DFT results

Sn on Si's site next to interstitial Li in alpha-quartz SiO2 (space group P3221) (charge 0, spin 1/2, about C1 symmetry, nucleus: O with 2 Si at 1.61 Å, 3.24 Å from the atom with the most spin) was studied in DFT-HSE06, where its isotropic ¹⁷O HFCC equals -31.4 MHz, its anisotropic part b of the ¹⁷O hyperfine interaction (A∥ = a_iso + 2b) equals -3.37 MHz, its ¹⁷O quadrupole coupling constant equals -5.54 MHz, its nuclear quadrupole coupling asymmetry η equals 0.20, its Voronoi atomic spin population ρ equals 0.055 electrons and its s-orbital spin population in the atom's PAW sphere equals 0.003 electrons. Within DFT-r2SCAN, F-43m CdTe containing 9.0×10²⁰ cm⁻³ of N_Te defects (6.25% of Te sites) (periodic array of neutral dopants, at the undoped r2SCAN+rVV10 lattice, site symmetry -43m) (remark: not checked against measurements) is found to have an average first-shell distance around nitrogen of 2.195 Å, a displacement of the N atom from its ideal lattice site of 0.00 Å and an average bond length of the replaced host atom before doping of 2.822 Å. hydroxylated MgO(111) carrying 13.1 bridging OH per square nanometre, with adsorbed WF6 (coverage 1.09 per nm², intact) was studied in r2SCAN+rVV10 (remark: at best metastable, as a reacted form is lower in r2SCAN+rVV10; a bond of the surface opens), where its shortest W(adsorbate)-O(surface) bond length equals 1.84 Å, its d_min(H···F) for O-H···F hydrogen bonds donated by the surface equals 1.44 Å and its largest W-F bond length change upon adsorption equals 0.174 Å. Within ωB97M-V//ωB97X-D3(BJ), the gas-phase dissociation Ru(NH2)(hfac)(CO)2 → Ru(NH2)(CO)2 + hfac (hfac: hexafluoroacetylacetonato) (remark: not checked against measurements) is found to have a bond dissociation energy at 0 K of 3.60 eV. The etch step CF3I(g) → CF3 (on 1 O and 1 Ti) + I (on 1 Ti), with the surface's Ti-O parted (CF3I breaking its C-I bond) on bare anatase TiO2(001) (1.28 nm² cell) was studied in rev-vdW-DF2//r2SCAN+rVV10 (remark: not checked against measurements; the surface is metastable, as it has a lower form), where its E(TS) − E(adsorbed state) equals 1.76 eV, its energy of the transition state relative to the isolated reactants equals 1.00 eV and its activation energy of the reverse reaction equals 3.21 eV. an O vacancy plus added NH near the interface between amorphous Al2O3 and the amorphous SiO2 beneath it (1.2 Å into the amorphous Al2O3 from interface 1) was studied in HISS (remark: one site in one model; the passivant doesn't stay bonded at the defect; not checked against measurements), where its energy released on binding a free NH radical (positive if bound), charge +1 throughout equals 4.58 eV. the reaction ScCp3* → Sc(cyclo[CCHCHCHCH])Cp2* + H* on Al/Sc-terminated Al3Sc(111) precovered with 2.5 CH3CH(CH2)CH3 per nm² (2.03 nm² cell) was studied in r2SCAN+rVV10//rev-vdW-DF2 (remark: the same calculation in rev-vdW-DF2 missed its lab check on clean surfaces' barriers; any barrier to entering the layer is left out), where its saddle-point energy with respect to the gaseous reactant equals -0.98 eV. A surface O atom (bonded to 2 Sn, and to Ga of the adsorbate; 0.7 Å below the adsorbate-free surface's top heavy atom) beside the adsorbed product of the step O-H* + GaMe3 → O-GaMe2* + CH4 on hydroxylated rutile SnO2(110) (OH_t 4.7 nm⁻², OH_br 4.7 nm⁻²) (coverage 0.78 per nm²) was studied in r2SCAN on r2SCAN+rVV10 geometries (remark: the product may have lower forms), where its Bader charge on O in the ground state equals -1.28 e and its Q_Bader of O (final state, incl. core-hole charge) equals -0.79 e. Within DFT-r2SCAN, N on As's site next to Si on Ga's site in zinc-blende GaAs (space group F-43m) (in its lowest form at each charge) (remark: the pair may not be bound) is found to have a V_rel (q = +1, E_F = VBM) of -31.0 Å³, a ΔV_rel (q = +1, E_F = E_C) of -13.2 Å³, a strain derivative of the defect formation energy, dE_f/dε, for biaxial tension in the (001) plane, q = +1, E_F at the VBM of 160 meV/%, a strain derivative of the defect formation energy for uniaxial stress along [110] (tensile strain positive), charge state +1, E_F at the VBM, minimum over defect orientations of 73 meV/% and a max ∂E_form/∂ε for [110] uniaxial stress, tension positive, maximum taken over orientations, charge state q = +1, ε_F = VBM of 85 meV/%. The etch step *RuO2 + *Cl → RuO2Cl(g) (the Ru is an adatom, and takes Cl from the terrace) on Ru(10-10) with 6.5×10¹⁴ Cl/cm² on its terrace (0.92 nm² cell) was studied in transition-state theory on r2SCAN+rVV10 (remark: not checked against measurements; r2SCAN+rVV10's magnetism here may be an artefact; the products lie above the transition state), where its decimal logarithm of the rate constant for surmounting the barrier (s⁻¹) at T = 25 °C equals 3.9, its decimal logarithm of the rate constant for surmounting the barrier (s⁻¹) at T = 250 °C equals 7.6 and its decimal logarithm of the rate constant for surmounting the barrier (s⁻¹) at T = 600 °C equals 9.7. Within r2SCAN+rVV10//rev-vdW-DF2, acac release from adsorbed SiCl3OC(CH3)(CHC(CH3)(O)) to give adsorbed acac and adsorbed SiCl3 on Sc/Si-terminated ScSi(010) (axes c < a < b) (acac: acetylacetonate) (remark: not checked against measurements; a lower, chelated state may have been missed) is found to have a ΔE of reaction with adsorbates at infinite separation of -1.53 eV. The band of the symmetric Hf-Cl stretch of Cl bonded to Hf (one mode per cell) at the reacting site after the step O-H* + HfCl4 → O-HfCl3* + HCl on (0001) face of beta-Si3N4 carrying 6.0 OH sites and 6.0 NH sites per nm² (1.5 nm² cell) was studied in HSE06-D3(BJ) (remark: the product may have lower forms), where its bond length averaged over the stretching bonds equals 2.320 Å. Within DFT-r2SCAN, an O atom (bonded to 1 Ga and 2 Zn; 3.00 Å from the defect) at an O vacancy with one H 2.1 Å away (charge -1; as H on metal; the missing O was bonded to 1 Ga and 3 Zn; the metals nearest to the vacant site are Ga at 1.7 Å, Zn at 1.8 Å, Zn at 2.0 Å, Zn at 2.6 Å and Zn at 2.7 Å) in amorphous InGaZnO4 (cooled at 270 K/ps) (remark: not checked against measurements; a learned potential made the glass; it may ionize in a larger cell; metals trap two of the electrons, and in HSE06 such forms are almost never as stable as charge +1; includes a lasting rearrangement of the glass; without the cell's charged background, about 0.2 eV higher per unit of positive charge; with the core hole its sign may differ) is found to have an initial-state O 1s core-level binding energy shift relative to the O average in the defect-free film of -0.46 eV and an O 1s BE shift (initial state only, same atom, defective minus pristine) of 0.06 eV. Within RPBE//rev-vdW-DF2, the decomposition of Co(CO)3(NO)* to Co(CO)3* + NO* on N(CH3)2-covered Co/Si-terminated CoSi(100) at 2.6 N(CH3)2/nm² (1.17 nm² cell) (remark: the layer rearranges into a higher form than its reference, and a lower one may exist; no saddle, as the path falls straight to the products; the top lies below the separated reactants or products) is found to have an energy of the highest point on the proposed path relative to the gas-phase reactant of 0.02 eV. the gas-phase reaction Sc(N(CH3)2)3 + OH → Sc(CH3NCH2)(N(CH3)2)2 + H2O was studied in ωB97X-D3(BJ), where its molar reaction entropy Δ_rS at T = 298 K and p = 1 bar equals 19.2 J/(mol K) and its ΣZPE(products) − ΣZPE(reactants) equals -0.6 kJ/mol. NiAl3 (nickel trialuminide) (space group Pnma) (cementite-type structure, axes c < a < b, in tension along [100], other stresses relaxed) was studied in DFT-r2SCAN, where its interatomic distance of the most elongated Ni-Al neighbor pair at 12.5% strain in tension equals 2.819 Å and its interatomic distance of the most elongated Ni-Al neighbor pair at 15% strain in tension equals 2.922 Å.